First-principles data

Within r2SCAN+rVV10, the reaction C2H5S* → C2H4 + S* + H* at a full inhibitor layer of ethanethiol (bound by EtSH + OH* → C2H5S* + H2O; 3.3 per nm²) on amorphous HfO$_{2}$ with 6.7 OH/nm² (simulation cell cross-section 1.19 nm²) (remark: one patch of a glass that a learned potential made; the reference surface relaxed to a lower form) is found to have a length of the H-O bond created by the reaction, measured in the product of 0.97 Å.

The reaction C4H12NSi* + H2O → C4H13NOSi + H* at a full inhibitor layer of bis(dimethylamino)dimethylsilane (bound by SiMe2(NMe2)2 + H* → SiC4H12N* + C2H7N; 0.7 per nm²) on amorphous SiO$_{2}$ with a methylated surface, used as a model of SiOCH, having 2.8 Si-CH$_{3}$ and 1.4 OH per square nanometer (simulation cell cross-section 1.45 nm²) was studied in r2SCAN+rVV10 (remark: one patch of a glass that a learned potential made; the slab may have a lower form), where its length of the H-O bond created by the reaction, measured in the product equals 0.96 Å.